With GGA-PBE, we obtain for Rh2GaTe (space group #129) a mass density of 8.45 g/cm³, an energy relative to the most stable decomposition products of 34 meV/atom, an energy of cohesion of 4.58 eV per atom and a DOS at the Fermi level of 0.55 per eV per atom.